DFT results

When HgSO4 (Pmn21) is calculated with r2SCAN, the net magnetic moment is 0.00 μB per atom.

When orthorhombic LuNiIr (Imma, orthorhombic) is calculated with r2SCAN, the volume is 15.8 Å³ per atom.

We ran HSE06 with spin-orbit coupling where it matters, over all directions on Ba2UO5 (C2/c) and found that its mean electron effective mass is 11.47 electron masses.

When Dy2Rh2In (Immm) is calculated with r2SCAN, the formation energy is -0.88 eV per atom.

When orthorhombic Zr4CoN2 (Cmcm, orthorhombic) is calculated with r2SCAN, the volume is 15.0 Å³ per atom.

We ran r2SCAN on monoclinic Ca3Ga2P4 (C2/c, monoclinic) and found that its bulk modulus is 61 GPa.

We ran r2SCAN on a hexagonal LaNi3Cu2(30-31) slab (P6/mmm, hexagonal) (no spin) and found that its work function is 3.77 eV.

When a Mg(In) center in CuAu-ordered In0.5Al0.5As (P-4m2, tetragonal) is calculated with r2SCAN+rVV10, against HSE06's band edges, the defect's acceptor level, above the valence-band top is 0.04 eV and the defect's deepest level, from the nearer band edge is 0.04 eV.